First-principles data

At the DFT (r2SCAN) level, H diffusion along the coincidence interface of Cu(111) with N-terminated wurtzite AlN(000-1) (13:9 lattice match, 13.9° rotation, strains of -2.2% and -2.2% in AlN) (remark: this method missed its lab check; an idealized interface; some host atoms leave their sites in the lowest form; the cell's two interfaces act on each other across the thin layer) shows an activation energy Q for diffusion parallel to [-101], incl. any defect formation of 1.01 eV, an activation energy Q for diffusion parallel to [1-21], incl. any defect formation of 1.01 eV, a change in diffusion activation energy from bulk to boundary (direction of lowest activation energy) of 0.65 eV and a lowest grain-boundary diffusion activation energy relative to bulk, including the segregation energy of -0.40 eV.